Calculated properties

At the r2SCAN level, ZrTiPd in I4mm shows an ε2^inter(0.5 eV) of 35, an ε2^inter(0.75 eV) of 45, an ε2^inter(1 eV) of 47, an ε2^inter(1.25 eV) of 33, an ε2^inter(1.5 eV) of 37 and an ε2^inter(2 eV) of 31.
At the r2SCAN level, Sn3Rh2MgCa2 in Cm shows an ε2^inter(3 eV) of 11 and an ε2^inter(5 eV) of 7.1.
According to r2SCAN, Rh2MgY in Fm-3m has an ε2^inter(3 eV) of 7.4 and an ε2^inter(5 eV) of 6.7.
At the r2SCAN level, ZrSc2LaO in P4/mmm shows an ε2^inter(0.5 eV) of 86, an ε2^inter(0.75 eV) of 46, an ε2^inter(1 eV) of 35, an ε2^inter(1.25 eV) of 27, an ε2^inter(1.5 eV) of 22 and an ε2^inter(2 eV) of 19.
At the r2SCAN level, Sn6Ir4Zr in I-42m shows an ε2^inter(3 eV) of 19 and an ε2^inter(5 eV) of 13.
At the r2SCAN level, AuPt2Si4 in R-3m shows an ε2^inter(0.5 eV) of 38, an ε2^inter(0.75 eV) of 32, an ε2^inter(1 eV) of 28, an ε2^inter(1.25 eV) of 21, an ε2^inter(1.5 eV) of 21 and an ε2^inter(2 eV) of 17.
According to r2SCAN, GaNiTm in Pnma has an ε2^inter(0.5 eV) of 85, an ε2^inter(0.75 eV) of 59, an ε2^inter(1 eV) of 33, an ε2^inter(1.25 eV) of 24, an ε2^inter(1.5 eV) of 21 and an ε2^inter(2 eV) of 18.
According to r2SCAN, Pt2Ca3 in P-3m1 has an ε2^inter(3 eV) of 13 and an ε2^inter(5 eV) of 4.8.
According to r2SCAN, IrLaGe in P213 has an ε2^inter(0.5 eV) of 21, an ε2^inter(0.75 eV) of 23, an ε2^inter(1 eV) of 22, an ε2^inter(1.25 eV) of 27, an ε2^inter(1.5 eV) of 28 and an ε2^inter(2 eV) of 20.
According to r2SCAN, MgTiPdIn in P4mm has an ε2^inter(3 eV) of 23 and an ε2^inter(5 eV) of 6.5.
At the r2SCAN level, Al2NiSi2 in Immm shows an ε2^inter(3 eV) of 22 and an ε2^inter(5 eV) of 10.
According to r2SCAN, Ru5WSc2Si2 in P4/mbm has an ε2^inter(0.5 eV) of 11, an ε2^inter(0.75 eV) of 18, an ε2^inter(1 eV) of 27, an ε2^inter(1.25 eV) of 21, an ε2^inter(1.5 eV) of 20 and an ε2^inter(2 eV) of 29.
According to r2SCAN, Cu4CaSi2 in I4/mcm has an ε2^inter(3 eV) of 16 and an ε2^inter(5 eV) of 5.8.
According to r2SCAN, InPtSb in F-43m has an ε2^inter(0.5 eV) of 33, an ε2^inter(0.75 eV) of 39, an ε2^inter(1 eV) of 25, an ε2^inter(1.25 eV) of 19, an ε2^inter(1.5 eV) of 16 and an ε2^inter(2 eV) of 15.
At the r2SCAN level, GdNi2As2 in I4/mmm shows an ε2^inter(0.5 eV) of 40, an ε2^inter(0.75 eV) of 46, an ε2^inter(1 eV) of 37, an ε2^inter(1.25 eV) of 23, an ε2^inter(1.5 eV) of 19 and an ε2^inter(2 eV) of 15.
According to r2SCAN, Cr2Te3 in P-31c has an ε2^inter(3 eV) of 10 and an ε2^inter(5 eV) of 6.9.